NiCu₃Al₄ in P4/mmm by optB86b-vdW => mean density of states in a window of roughly ±0.2 eV centred on E_F 0.239 states/eV per atom